Computed values

- elemental silicon (Si), Te substitutional, charge state +2, free-carrier scattering neglected: r2SCAN + T-matrix and Boltzmann transport (remark: this method missed its lab check on dopants that give free carriers) lattice thermal conductivity at 300 K (1e17 defects/cm³) 164 W/(m K), lattice thermal conductivity at 300 K (1e18 defects/cm³) 157 W/(m K), lattice thermal conductivity at 300 K (1e19 defects/cm³) 129 W/(m K), lattice thermal conductivity at 300 K (1e20 defects/cm³) 69.1 W/(m K)
- 4H-carborundum, Y-on-C substitution, 4H, C k site, +3 charge state, off-center Y, resembling a vacancy–interstitial pair, free-carrier scattering neglected, defect concentration 1×10²⁰ cm⁻³: HSE06 (partly with r2SCAN force constants) + T-matrix and Boltzmann transport (remark: the same calculation in r2SCAN missed its lab check on dopants that give free carriers; the defect's scattering is probably a little low; from a small supercell, whose images affect the defect strongly) lattice thermal conductivity at 300 K (perpendicular to c) 133 W/(m K), lattice thermal conductivity at 300 K (along c) 128 W/(m K)